First-principles data

Crystal; Case; Functional; Remark; a_iso(¹⁷O) [MHz]; ¹⁷O dipolar hyperfine coupling T (A∥ = a_iso + 2T) [MHz]; ¹⁷O quadrupole coupling constant [MHz]; Nuclear quadrupole coupling asymmetry η; Spin density integrated over the atom's Voronoi cell [electrons]; l = 0 projected spin population in the atom's PAW sphere [electrons]
ferroelectric orthorhombic HfO2; F–Y defect pair (FO–YHf), charge -1, spin 1/2, on the O site with 3 Hf at a mean 2.10 Å, about C1 symmetry, nucleus: O with 3 Hf at 2.05 to 2.17 Å and 1 Y at 2.91 Å, 2.17 Å from the atom with the most spin; HSE06 hybrid DFT; "this charge is never the stable one; the electron may be partly the host's own"; -12.8; -5.61; 1.82; 0.42; 0.071; 0.001